First-principles data

Compound; Symmetry; System; Functional; Result
ZrAlMnO₅; P2₁/c, no. 14; -; r²SCAN+U; "calculated density 5.18 g/cm^3; formation energy with respect to competing phases 81 meV/atom"
allabogdanite (Fe₂P); -; (112) face; DFT (r2SCAN); WF 4.55 eV
V₂Zn₂O₇; P-1, no. 2; -; hybrid DFT (HSE06); calculated minimum direct band gap 4.43 eV
CoFeMn(10-13) surface; P-3m1, no. 164; -; DFT (r2SCAN); WF 4.39 eV
Hf2FeAl3; P63/mmc; -; r²SCAN with spin-orbit coupling, self-consistent; "magnetic anisotropy energy density K calculated self-consistently with r²SCAN -3.99 MJ/m³; magnetocrystalline anisotropy energy (MAE) per magnetic atom from self-consistent r²SCAN calculations -2.446 meV"
AlFeRh₂; P4/mmm, no. 123; -; DFT (r2SCAN); net magnetic moment μ 0.00 μ_B/atom
Li₄O₃; P6₃mc, no. 186; -; DFT (r2SCAN); net magnetic moment μ 0.00 μ_B/atom
Fe3TiO6; Pna21; -; r²SCAN+U; "calculated density 4.75 g/cm^3; formation energy with respect to competing phases 27 meV/atom"